Computed values

tetragonal tungsten bronze Ba₃Ta₅O₁₅, (1 0 0) surface, terminated by O (out of TaO₂) over TaO (out of TaO₂) and Ba; DFT (r2SCAN); E_vac − E_F 2.74 eV
RuGe₀.₇₅Si₀.₂₅ (P2₁3, #198), chemically disordered alloy; hybrid DFT (HSE06); band gap from the valence band maximum to the conduction band edge near k = (0.33, 0.1, 0) 0.64 eV; band gap from the valence band maximum to the conduction band edge near k = (0.3, 0.22, 0) 0.64 eV
Y2VO4(PO4) (I-4m2), (110) surface, ending in 2 O over YP, from the bulk band edges; DFT (r2SCAN); VBM depth below vacuum 7.88 eV
tetragonal Sr₂Pt₄Al₃Sn (P4̄m2, #115), (0 0 1) surface, terminated by half a plane of Sr over Pt; DFT (r2SCAN); E_vac − E_F 2.46 eV
rhombohedral NiFe₅O₈ (R3̄m, #166); DFT (r2SCAN); magnetic moment 0.43 μ_B/atom
monoclinic HfZrO₄ (HZO) (Pc, #7), missing hafnium atom adjacent to substitutional silicon on the hafnium site, ordered alloy structure; hybrid DFT (HSE06) (remark: Si_Hf–v_Hf(-4) may not be converged; v_Hf can rearrange into a lower defect); binding energy (energy released on pairing) for Si_Hf× + v_Hf′′′′ ⇌ (Si_Hf-v_Hf)′′′′ 1.31 eV
gahnite (zinc aluminate), substitutional erbium on the zinc site, growth conditions most conducive to defect formation; r²SCAN with HSE06 band edges; defect formation energy with E_F halfway between the VBM and CBM 1.02 eV
rhombohedral Ca₂Hf₇O₁₆ (R3̄, #148), neutral missing oxygen atom, 6c site (0, 0, 0.43), under O-rich conditions; DFT (r2SCAN); energy of formation 6.20 eV